* RuO3(OH)* + H* → RuO3* + H2O* on Ru(10-15): harmonic transition-state theory on RPBE//rev-vdW-DF2 (remark: the saddle is only one stage's, and another may be higher; DFT didn't follow the whole path) log10 of the forward reaction rate per site in s⁻¹ at unit coverages and 200 °C 2.6, log10 of the forward reaction rate per site in s⁻¹ at unit coverages and 300 °C 4.6, log10 of the forward reaction rate per site in s⁻¹ at unit coverages and 400 °C 5.9, log₁₀(k_−1/s⁻¹), reverse step, per site with θ = 1 for each reacting adsorbate, T = 300 °C 3.4
* bare W(110) slab, MoOCl4 adsorbed on a full inhibitor layer of (dimethylamino)trimethylsilane (bound by SiMe3(NMe2) → SiC5H14N* + ½ H2; 2.0 per nm²), less one molecule per cell,, 1.48 nm² cell, gas at 10 Pa: transition-state theory on rev-vdW-DF2//r2SCAN+rVV10 (remark: not checked against measurements; with estimated vibrations) log10(equilibrium coverage) of the molecularly adsorbed species at 400 °C, as a fraction of sites and with reactions neglected 0.0
* amorphous InGaZnO4 generated with a cooling rate of 3 K/ps, O atom (bonded to 1 In, 1 Ga and 1 Zn; 1.47 Å from the defect) at interstitial H (charge -1; as a hydroxyl; nearest metals In at 2.3 Å, Ga at 2.5 Å, In at 2.5 Å, Ga at 2.8 Å and Zn at 3.0 Å): r2SCAN meta-GGA (remark: not checked against measurements; a learned potential made the glass; metals trap two of the electrons, and in HSE06 such forms are almost never as stable as charge +1; without the cell's charged background, about 0.2 eV higher per unit of positive charge; with the core hole its sign may differ) initial-state O 1s binding energy relative to the average for oxygen in the defect-free film 0.31 eV, initial-state chemical shift of the O 1s XPS binding energy from the same atom's defect-free value 0.27 eV
* a-SiO2 (4.1 OH/nm²), reaction O-H* + Ru(chd)(CO)3 → O-Ru(CO)3(chd·H)* (Ru(chd)(CO)3 = tricarbonyl(1,3-cyclohexadiene)ruthenium) at a full inhibitor layer of trimethoxy(propyl)silane (bound by Si(nPr)(OMe)3 + H* → SiC5H13O2* + CH4O; 2.8 per nm²), less one molecule per cell,, 1.45 nm² cell: ωB97M-V//r2SCAN+rVV10 (remark: not checked against measurements; one patch of a glass that a learned potential made; the slab has a lower form) transition-state energy relative to the separated reactants 0.73 eV, barrier height measured from the adsorbed state 1.50 eV, shift of the transition-state energy by the inhibitor, inhibited less uninhibited surface, each at its best site 0.84 eV, reaction energy from the separated reactants to the adsorbed products 0.40 eV
* free-standing Hf0.5Zr0.5O2 slab (parent phase: polar orthorhombic Pca21, orientation: (001), cation layers: 6), polar axis c, Hf and Zr in alternate planes, with 1 × (O replaced by N on the positive face and H⁺ added on the negative face) per 26 Å² cell: r2SCAN+rVV10 (remark: not checked against measurements) average nearest-neighbour bond length in cation plane 1 starting from the polarisation's positive face 2.098 Å, average nearest-neighbour bond length in cation plane 2 starting from the polarisation's positive face 2.129 Å, average nearest-neighbour bond length in cation plane 3 starting from the polarisation's positive face 2.141 Å, average nearest-neighbour bond length in cation plane 4 starting from the polarisation's positive face 2.140 Å, average nearest-neighbour bond length in cation plane 5 starting from the polarisation's positive face 2.140 Å, average nearest-neighbour bond length in cation plane 6 starting from the polarisation's positive face 2.100 Å
* gas-phase reaction cyclo[CH(CH(CH3)2)CH2CH2CH(CH3)CH2CH2] → cyclo[C(CH3)CH2CH2CH(CH(CH3)2)CH2CH] + H2: r2SCAN-D4//PBE0-D3(BJ) (remark: not checked against measurements) enthalpy of reaction at 298 K 104.1 kJ/mol
* reaction MoCl2Br2⁺(g) → MoCl2Br⁺(g) + Br(g): ωB97M-V//ωB97X-D3(BJ) (remark: not checked against measurements) ΔE of dissociation at 0 K 2.84 eV
* MoF3 adsorbed on Mo(321): r2SCAN+rVV10//rev-vdW-DF2 (remark: the same calculation in rev-vdW-DF2 missed its lab check on binding energies; some starts fell apart, so it may be short-lived) adsorption Gibbs free energy ΔG_ads(T, p) at T = 200 °C and p = 10 Pa, harmonic approximation -3.86 eV, adsorption Gibbs free energy ΔG_ads(T, p) at T = 300 °C and p = 10 Pa, harmonic approximation -3.57 eV, adsorption Gibbs free energy ΔG_ads(T, p) at T = 400 °C and p = 10 Pa, harmonic approximation -3.29 eV